Calculated properties

Calculations on Mg2MnHgTe4 [P3m1] (on the lattice of Mg2CdHgTe4) with PBEsol+DMFT yield a max. long-lived d moment (PM state) of 4.839 μB and a max. instantaneous d moment of 4.856 μB. With r²SCAN+SOC, we obtain for LiSr2LaSe4 [P2/m] a reciprocal of the direction-averaged inverse hole effective mass of 0.722 m_0. Calculations on LaCuSi2 [R-3m] with PET-OMAD-S (machine-learned potential) yield a bulk modulus B of 92 GPa. Calculations on ZrCu6Al [P4/mmm] with HSE06 (remark: doubtful: it includes the strain energy of another functional's geometry) yield a formation energy from the elements of -0.04 eV atom⁻¹. Calculations on ordered ScGa<sub>0.5</sub>Al<sub>0.5</sub> [Pmma] with BEEF-vdW yield an average volume per atom of 19.1 Å^3/atom. Calculations on VWN2 [P-62m] with GGA-PBEsol (remark: doubtful: the cell and its end members may not have kept one structure) yield an E<sub>mix</sub> (ref. WN and VN, both P-6m2) of -98.11 meV atom⁻¹. Calculations on D019 Fe<sub>3</sub>Sn [P6<sub>3</sub>/mmc] (under biaxial strain of -1.2% in the (0001) plane) with MACE-MPA-0 (machine-learned potential) yield a strain energy of 2.299 meV atom⁻¹ and an average of the two in-plane principal stresses (tension taken as positive) of -2.235 GPa. Calculations on Bi<sub>2</sub>O<sub>6</sub>PbTi [R3] with r²SCAN yield a static dielectric constant of 48.3.